Calculated properties

At the optB88-vdW//rev-vdW-DF2 level, the reaction Ni(tmeda)Cl2* → Ni(CH3N(CH2)CH2CH2N(CH3)CH3)Cl2* + H* on Al/Ni-terminated NiAl(110) precovered with 7.3 CH3 per nm² (1.64 nm² cell, tmeda: tetramethylethylenediamine) (remark: the same calculation in rev-vdW-DF2 missed its lab check on clean surfaces' barriers; any barrier to entering the layer is left out; further bonds break past the saddle) shows an energy of the transition state relative to the gas-phase reactant of 0.03 eV. According to DFT (r2SCAN), In on P's site near the interface of pseudomorphic In0.5Ga0.5As on InP(001) (5.2 Å into the InP from interface 1, at a site bonded to 4 In) (remark: one site in one model; one charge is only metastable; not converged with the cell's size; the same calculation in HSE06 missed its lab check) has a transition level above valence band of In0.5Ga0.5As (+2/+1) of -0.31 eV. According to hybrid DFT (HSE06), V_O with H and F added, near the amorphous Al2O3/amorphous InGaZnO4 interface (in the amorphous Al2O3, 5.1 Å away from interface 1) (remark: one site in one model) has a net spin moment (charge state 0) of 0.00 μB. At the r2SCAN+rVV10 level, the band of the antisymmetric deformation of SiH3 bonded to Ge (2 modes per cell) at the reacting site after the step SiH4(g) → SiH3* + H* (at neighbouring atoms of two dimers in one row (bare Ge and bare Ge)) on Si(001)-2×1 surface without adsorbates (2.4 nm² surface cell) (remark: not checked against measurements; the product may have lower forms) shows an infrared intensity (per cell, field normal to the surface) of 1.5 km/mol. According to DFT (r2SCAN), an O atom (bonded to 3 Ga; 3.04 Å from the defect) at interstitial H (charge -1; as H on metal; nearest metals Ga at 1.5 Å, Zn at 2.4 Å, Ga at 2.5 Å, Ga at 2.9 Å and Ga at 3.3 Å) in gallium zinc oxide (amorphous, 2 Ga per 1 Zn) (remark: not checked against measurements; a learned potential made the glass; usually not the lowest form at this charge; without the cell's charged background, about 0.2 eV higher per unit of positive charge; with the core hole its sign may differ) has an initial-state O 1s binding-energy shift (relative to its element's mean in the defect-free film) of -0.31 eV and an initial-state O 1s binding-energy shift (relative to the same atom without the defect) of 0.07 eV. According to DFT (PBEsol), the band of the antisymmetric Hf-O stretch of O bonded to three Hf (mixed with the skeletal bend at Hf bonded to three Cl and three O; the lower in wavenumber of 2 such; one mode per cell) at the reacting site before the step O-H* + O-HfCl3* → (O)2HfCl2* + HCl (earlier: HfCl4 binds at O-H and loses Cl as HCl; one surface proton had also moved) on hydroxylated (001)-oriented monoclinic HfO2 surface with 7.6 × 10¹⁴ bridging OH/cm² (1.1 nm² surface cell) (remark: such values missed their lab check in r2SCAN+rVV10; less sure, as it couples to atoms that were held) has a harmonic wavenumber of 583 cm-1. At the DFT (r2SCAN) level, an O atom (bonded to 2 In and 1 Ga; to 2 In and 2 Ga without the defect; 3.92 Å from the defect) at interstitial H (charge -1; as a hydroxyl; nearest metals Ga at 2.4 Å, Ga at 2.5 Å, In at 2.6 Å, Ga at 2.7 Å and In at 2.9 Å) in amorphous InGaZnO_x (In/Ga/Zn molar ratio 2/3/1) (remark: such values missed their lab check; a learned potential made the glass; it may ionize in a larger cell; metals trap two of the electrons, and in HSE06 such forms are almost never as stable as charge +1) shows a quadrupole coupling C_Q of ¹⁷O of 3.59 MHz and a field-gradient asymmetry η of 0.45. At the DFT (r2SCAN) level, a pair of substitutional silicon (replacing ruthenium) and interstitial hydrogen atoms in Ru [P6_3/mmc] (96-site cell, d_pair = 3.55 Å, 2 host neighbors in common, CN(H–Ru) = 6) (remark: not checked against measurements) shows a binding energy (positive if they attract) of 0.014 eV. At the DFT (r2SCAN) level, Ge substituting for As in Ga7AlAs8 [F-43m] (ordered alloy, 16e site, 4 Ga neighbours at a mean 2.46 Å) shows a Bader charge of the Ge atom (defect charge -1) of -0.43 e. According to ωB97X-D3(BJ), an intermediate minimum on the potential energy surface for the gas-phase ligand exchange GaH(CH3)2 + BH3 → GaH2(CH3) + BH2CH3 (singlet state, old and new bonds both present) has a B-C distance (bond that the reaction forms) of 1.69 Å and a B-C Mayer bond order (bond that the reaction forms) of 0.86. At the r2SCAN on r2SCAN+rVV10 geometries level, an unsupported 8-cation-layer (101) slab cleaved from ferroelectric o-ZrO2 (Pca21) (c-axis polarization, per 37 Å² cell: 1 extra OH⁻ on the positive side, 1 extra H⁺ on the negative side) (remark: not checked against measurements; the bare film is only metastable) shows an energy change from the bare film (per pair of charges put on the faces, taking up H2O, negative if favorable) of -3.243 eV. At the r2SCAN+rVV10 level, the reaction Si-O + H2 → Si-H + H-O of one molecule with one Si-O bond in amorphous MgSiO3 (at one 1.68 Å bond picked as typical, with the attacked Si bonded to 4 O, and the leaving O to 2 Si and 1 Mg at angles of 90° and 154° to the bond) (remark: this method missed its lab check on reaction energies; a learned potential made the glass; other bonds change too; the search is unsure in glasses with a metal) shows a free energy of reaction (each gas at 1 bar, 25 °C) of 2.18 eV, a free energy of reaction (each gas at 1 bar, 400 °C) of 2.68 eV and a free energy of reaction (each gas at 1 bar, 900 °C) of 3.36 eV. According to ωB97X-D3(BJ), the product complex of the gas-phase protolysis MoHCp(CO)3 + HI → MoHI(CO)3 + CpH (multiplicity: singlet) has a Mo-C distance (bond that the reaction breaks) of 2.24 Å, a Mo-C Mayer bond order (bond that the reaction breaks) of 2.51, a H-I distance (bond that the reaction breaks) of 2.78 Å, a H-I Mayer bond order (bond that the reaction breaks) of 0.00, a Mo-I distance (bond that the reaction forms) of 2.82 Å and a Mo-I Mayer bond order (bond that the reaction forms) of 0.91. At the DFT (PBEsol) level, the band of the symmetric Mo-O stretch of O bonded to Mo (one mode per cell) at the reacting site after the step O-H* + MoO2Cl2 → O-MoO2Cl* + HCl on amorphous InGaZnO4 slab bearing 6.9 OH per square nanometer of surface (1.2 nm² surface cell) (remark: one small patch, and a learned potential made the glass; the product may have lower forms) shows a mean length of the stretching bonds of 1.700 Å. According to harmonic transition-state theory on RPBE//rev-vdW-DF2, the reaction TiF4* → TiF3* + F* on Al-terminated γ-TiAl(110) precovered with 3.7 CH3CH(CH2)CH3 per nm² (supercell area of 1.37 nm²) (remark: the surface itself rearranges; may include a further rebuilding of the surface; may be too fast, as any rise to the separated fragments isn't counted) has a log10 of the forward rate constant in s⁻¹ (200 °C) of 2.1, a log10 of the forward rate constant in s⁻¹ (300 °C) of 4.1 and a log10 of the forward rate constant in s⁻¹ (400 °C) of 5.4. According to DFT (PBEsol), the band of the antisymmetric In-C stretch of CH3 bonded to In (one mode per cell) at the reacting site after the step Hf-O-H* + InMe3 → Hf-O-InMe2* + CH4 (earlier: HfCl4 binds at O-H and loses Cl as HCl, then H2O replaces the grafted group's Cl with OH, releasing HCl (three times)) on SiO2(101) (α-cristobalite, 4.9 single silanols/nm²) (1.6 nm² surface cell) (remark: not checked against measurements; noisy force constants; the product may have lower forms; rough, from few k-points) has an infrared intensity (per cell, summed over both in-plane directions) of 18 km/mol. According to LAK on r2SCAN geometries, an In atom (bonded to 5 O; 3.79 Å from the defect) at interstitial H (charge -1; as H on metal; nearest metals Ga at 1.5 Å, Ga at 1.7 Å, Ga at 2.9 Å, In at 3.0 Å and In at 3.3 Å) in amorphous In-Ga oxide (In:Ga = 1:1) (remark: such values missed their lab check, which had only other elements; a learned potential made the glass; usually not the lowest form at this charge) has a quadrupole coupling C_Q of ¹¹⁵In of 157 MHz. According to DFT (LDA), LaLuO3 crystallized in a perovskite lattice ((111) layer, +2% equibiaxial strain, P21/c monodomain, pc axes a ≤ b ≤ c, constant-strain conditions at 0 K) (remark: not checked against measurements) has a mean static permittivity of 30.1, a static permittivity normal to the film of 31.3, a static permittivity along a of 27.5, a static permittivity along b of 27.5 and a static permittivity along c of 35.1. According to r2SCAN with HSE06 band edges, Ba on Ta's site in ferroelectric LiTaO3 [R3c] (with the pure elements as reservoirs) (remark: not converged with the cell's size; not checked against measurements) has a formation energy with Fermi level in mid gap of 7.37 eV and a most stable charge with Fermi level in mid gap of -3 e. According to DFT (r2SCAN), Ca substituting for Si in CoSi2 [Fm-3m] has a Bader charge of Ca of 1.14 e, a magnetic moment of Ca of 0 μB, a relaxation volume of 14.5 Å³, a shortest Ca-Co distance of 2.46 Å and a shortest Ca-Si distance of 2.79 Å. At the DFT (PBEsol) level, Br migration by the interstitial mechanism in cubic BAs [F-43m] (path: the lowest for long-range travel, charge +1) (remark: an unconfirmed saddle; not checked against measurements) shows a lowest principal value of the saddle's elastic dipole less the ground state's orientation average (positive if it expands the crystal) of -6.8 eV, a middle principal value of the saddle's elastic dipole less the ground state's orientation average (positive if it expands the crystal) of -5.6 eV and a highest principal value of the saddle's elastic dipole less the ground state's orientation average (positive if it expands the crystal) of 14.7 eV. At the DFT (PBEsol) level, the band of the antisymmetric N-H stretch of weakly hydrogen-bonded NH2 bonded to Si (2 modes per cell) at the reacting site after the step N-H* + HfBr4 → N-HfBr3* + HBr on NH2/NH-terminated β-Si3N4(0001) (6.0 NH2 nm⁻², 6.0 NH nm⁻²) (1.5 nm² surface cell) (remark: not checked against measurements; the product may have lower forms) shows an infrared intensity (per cell, field normal to the surface) of 1.1 km/mol. At the RPBE//r2SCAN+rVV10 level, hydroxylated α-Al2O3(0001), with 15.3 bridging OH per nm², after replacing 5.1 OH per nm² by Br (1.37 nm² cell) (remark: a rebuilt layer, which a real surface needn't reach) shows a shift of the vacuum level from the unmodified surface (against the potential deep in the slab) of 2.72 eV. At the transition-state theory with Eckart tunneling on ωB97M-V//ωB97X-D3(BJ) level, the gas-phase protolysis Ru(EtCp)(dmpd) + HI → Ru(dmpd)I + EtCpH (EtCpH: 1-ethylcyclopentadiene, dmpd: 2,4-dimethylpentadienyl) (remark: this method missed its lab check on rates; a structure keeps a stray imaginary mode; a lower saddle may exist) shows a log10 of the reaction probability per collision (100 °C, high-pressure limit) of -27.0, a log10 of the reaction probability per collision (200 °C, high-pressure limit) of -22.1, a log10 of the reaction probability per collision (300 °C, high-pressure limit) of -19.0 and a log10 of the reaction probability per collision (400 °C, high-pressure limit) of -16.7.